We ran r²SCAN+U+rVV10 on MoICl3 [Cc, monoclinic] and found that its formation enthalpy is -0.9 eV per atom. When NaRaPO4 [P3m1] is calculated with r2SCAN, the electron DOS effective mass is 0.45 m_0, the effective density of states for electrons at T = 300 K is 7.5e+18 cm^-3, the CB1–CB2 separation is 1.89 eV, the mh is 3.4 m_0, the mdh* is 5.2 m_0 and the VB effective density of states at 300 K is 3e+20 cm^-3. We ran r2SCAN on WFe3 intermetallic [Immm, orthorhombic] and found that its mean imaginary dielectric constant ε₂ due to interband transitions at wavelengths of 800 to 2500 nm is 36. When K2MgRuH6 (potassium magnesium ruthenium hydride) [P-3m1, trigonal] is calculated with r2SCAN, the E_above_hull is 0.0 meV per atom, the cohesion energy is 2.78 eV per atom and the density ρ is 2.34 g/cm³.